When Au on Ga's site in wurtzite GaN (P63mc) (charge -1, spin 1/2, about C3v symmetry, nucleus: N with 3 Ga at 1.92 Å and 1 Au at 2.15 Å, 2.15 Å from the atom with the most spin) is calculated with r2SCAN on HSE06 geometries (remark: in a test radical the isotropic part was over 25% off the all-electron value), the isotropic part of the nitrogen-14 hyperfine tensor is 40.6 MHz and the dipolar hyperfine coupling T of ¹⁴N (A∥ = A<sub>iso</sub> + 2T) is 15.6 MHz.
When Si on Al's site next to a vacancy of Al in wurtzite AlN (P63mc) (charge -1, spin 1/2, about C1 symmetry, nucleus: N with 4 Al at 1.88 to 1.90 Å, 2.9 Å from the atom with the most spin) is calculated with HSE06 hybrid DFT, the isotropic part of the nitrogen-14 hyperfine tensor is 3.98 MHz, the dipolar hyperfine coupling T of ¹⁴N (A∥ = A<sub>iso</sub> + 2T) is 1.87 MHz, the ¹⁴N nuclear quadrupole coupling constant is -0.07 MHz, the ∫(ρ↑ − ρ↓) dV over the atom's Voronoi cell is 0.031 electrons, the s-orbital spin population in the atom's PAW sphere is 0.002 electrons and the N<sub>p</sub>↑ − N<sub>p</sub>↓ in the atom's PAW sphere is 0.023 electrons.
We ran r2SCAN on HSE06 geometries on a complex of a carbon atom occupying a boron lattice site and a boron vacancy (C<sub>B</sub>–V<sub>B</sub>) in BN (F-43m) (charge +1, spin 3/2, about Cs symmetry, nucleus: N with 3 B at 1.52 to 1.53 Å, 2.81 Å from the atom with the most spin, mean of 2 alike) (remark: in a test radical the isotropic part was over 25% off the all-electron value) and found that its isotropic part of the nitrogen-14 hyperfine tensor is 21.7 MHz and its dipolar hyperfine coupling T of ¹⁴N (A∥ = A<sub>iso</sub> + 2T) is 11.3 MHz.